We ran GAM on Sc2ZrAlC (P4/mmm, #123) and found that its average DOS within approximately ±0.4 eV of the Fermi level is 0.423 states/eV per atom, its G_VRH is 99.33 GPa, its Hill-averaged Young's modulus is 233.9 GPa, its single-crystal elastic constant C11 is 251.7 GPa, its single-crystal elastic constant C12 is 47.68 GPa and its single-crystal elastic constant C13 is 50.49 GPa.
We ran rev-vdW-DF2 on the Bi_Sn defect in Hf4NiSn (P4/mcc, #124) (substituted fraction x = 1/4) and found that its average DOS within approximately ±0.4 eV of the Fermi level is 1.046 states/eV per atom.
When the Cu_Pd defect (5-fold site) in Y2Pd3ZnSi4 (P-4m2, #115) (substituted fraction x = 1/12) is calculated with DFT (PBEsol), the average DOS within approximately ±0.4 eV of the Fermi level is 0.335 states/eV per atom.
We ran DFT (LDA) on the Au_Pd defect (site 1 of 2) in MgPd2Cu (I4/mmm, #139) (substituted fraction x = 1/16) and found that its average DOS within approximately ±0.4 eV of the Fermi level is 0.251 states/eV per atom.
When BaYMn4P4 (P4/mmm, #123) is calculated with DFT (LDA), the average DOS within approximately ±0.4 eV of the Fermi level is 0.653 states/eV per atom, the spin polarization near the Fermi level is -22.73 % and the largest on-site spin moment is 1.733 μB.
We ran mBEEF on the V_Nb⁰ defect in Ti2NbPd (P4/mmm, #123) (32-atom supercell) and found that its average DOS within approximately ±0.4 eV of the Fermi level is 1.064 states/eV per atom.
We ran DFT (PBEsol) on the Ba_Sr defect in SrIrZn2 (R3m, #160) (substituted fraction x = 1/8) (remark: doubtful) and found that its average DOS within approximately ±0.4 eV of the Fermi level is 0.457 states/eV per atom.
We ran HISS+SOC on La5Si2Te (Fmmm) and found that its average DOS within approximately ±0.4 eV of the Fermi level is 0.965 states/eV per atom.
We ran DFT (PBEsol) on the P_Si defect (site 8 of 8) in Si4CGe3 (Pmm2, #25) (12.5% P doping) and found that its average DOS within approximately ±0.4 eV of the Fermi level is 0.128 states/eV per atom.
When the V_Nb⁰ defect (next to 12 Fe and 4 Nb) in Nb3Fe7CoAl (P3m1, #156) (36-atom supercell) is calculated with TASK (remark: not the ground state), the average DOS within approximately ±0.4 eV of the Fermi level is 0.612 states/eV per atom, the spin polarization near the Fermi level is -7.11 %, the cell spin magnetic moment is 47.96 μB and the largest on-site spin moment is 2.701 μB.
We ran hybrid DFT (HSE06) on the Ti_Sc defect (site 2 of 3) in Sc5Si6 (P2/m, #10) (substituted fraction x = 1/20) and found that its average DOS within approximately ±0.4 eV of the Fermi level is 0.326 states/eV per atom.
We ran DFT (PBEsol) on As substituting for Si in LaCu2GeSi (I4mm) (1 in 5) and found that its average DOS within approximately ±0.4 eV of the Fermi level is 0.250 states/eV per atom.